rev-vdW-DF2 gives a 5-atom Sn cluster on bare Si(100), with buckled dimers (p(2×2)) (lowest form found, unreacted with the surface) (remark: the same calculation in r2SCAN+rVV10 missed its lab check; the flat form isn't level) an energy to split into adsorbed clusters of 3 and 2 atoms of 0.63 eV. r2SCAN+rVV10 gives a cluster of 5 W atoms on the bare TiC(100) surface (lowest-energy isomer identified, without surface reaction) (remark: this method missed its lab check; rests on an intact structure that is metastable against reacting with the surface) an energy to split into adsorbed clusters of 3 and 2 atoms of 3.84 eV. r2SCAN+rVV10 gives a 5-atom Rh cluster on monolayer MoSe2 (lowest form found, unreacted with the surface) (remark: this method missed its lab check; rests on an intact structure that is metastable against reacting with the surface) an energy to split into adsorbed clusters of 3 and 2 atoms of 2.21 eV. DFT-PBEsol gives a cluster of 5 Ru atoms on the bare RuO2(110) surface (lowest-energy isomer identified, without surface reaction) (remark: the same calculation in r2SCAN+rVV10 missed its lab check; rests on an intact structure that is metastable against reacting with the surface; the slab's magnetism may be an artefact) an energy to split into adsorbed clusters of 3 and 2 atoms of 2.17 eV. rev-vdW-DF2 gives W_5 adsorbed on pristine β-Si3N4(0001) (lowest-energy isomer identified, without surface reaction) (remark: the same calculation in r2SCAN+rVV10 missed its lab check; rests on an intact structure that is metastable against reacting with the surface; the surface is metastable, as it has a lower form; the flat form isn't level) an energy to split into adsorbed clusters of 3 and 2 atoms of -0.98 eV. DFT-PBEsol predicts that a 5-atom Ni cluster on α-cristobalite SiO2(101) with 4.9 F per nm² (lowest form found, unreacted with the surface) (remark: the same calculation in r2SCAN+rVV10 missed its lab check; a lower flat form between the capping groups may have been missed; rests on an intact structure that is metastable against reacting with the surface; the program warned about an electronic state; a cluster changed between flat and heaped in this method) has an energy to split into adsorbed clusters of 3 and 2 atoms of 3.51 eV.